Calculated properties

1. gaseous InBr3(thf), name: tribromo(tetrahydrofuran)indium: G0W0@ωB97X-D3(BJ)//ωB97X-D3(BJ) ionisation energy of occupied level 1, counted from the highest, degenerate levels grouped 10.4 eV
2. gaseous BH3(CO), name: carbonyltrihydridoboron: G0W0@ωB97X-D3(BJ)//ωB97X-D3(BJ) ionisation energy of occupied level 1, counted from the highest, degenerate levels grouped 12.4 eV, ionisation energy of occupied level 2, counted from the highest, degenerate levels grouped 14.2 eV, ionisation energy of occupied level 3, counted from the highest, degenerate levels grouped 17.7 eV, ionisation energy of occupied level 4, counted from the highest, degenerate levels grouped 19.3 eV
3. gaseous NiF(OH), name: fluoro(hydroxo)nickel: G0W0@ωB97X-D3(BJ)//ωB97X-D3(BJ) (remark: not checked against measurements) ionisation energy of occupied level 1, counted from the highest, degenerate levels grouped 11.7 eV, ionisation energy of occupied level 2, counted from the highest, degenerate levels grouped 12.0 eV, ionisation energy of occupied level 3, counted from the highest, degenerate levels grouped 12.1 eV, ionisation energy of occupied level 4, counted from the highest, degenerate levels grouped 12.2 eV, ionisation energy of occupied level 5, counted from the highest, degenerate levels grouped 12.4 eV, ionisation energy of occupied level 6, counted from the highest, degenerate levels grouped 12.7 eV
4. gaseous Zr(OtBu)2, name: bis(tert-butoxo)zirconium: G0W0@ωB97X-D3(BJ)//ωB97X-D3(BJ) (remark: not checked against measurements; spin-contaminated) ionisation energy of occupied level 1, counted from the highest, degenerate levels grouped 5.8 eV, ionisation energy of occupied level 2, counted from the highest, degenerate levels grouped 10.4 eV, ionisation energy of occupied level 3, counted from the highest, degenerate levels grouped 10.6 eV, ionisation energy of occupied level 4, counted from the highest, degenerate levels grouped 12.6 eV, ionisation energy of occupied level 5, counted from the highest, degenerate levels grouped 13.1 eV, ionisation energy of occupied level 6, counted from the highest, degenerate levels grouped 13.2 eV